First-principles data

| formula | space group | case | method | lattice thermal conductivity within one 100 nm grain (a) [W/(m K)] | lattice thermal conductivity within one 100 nm grain (b) [W/(m K)] | lattice thermal conductivity within one 100 nm grain (c) [W/(m K)] |
|---|---|---|---|---|---|---|
| LaScSe₃ | Pnma, no. 62 | at 300 K | r2SCAN+rVV10 | 1.1 | 2.0 | 1.0 |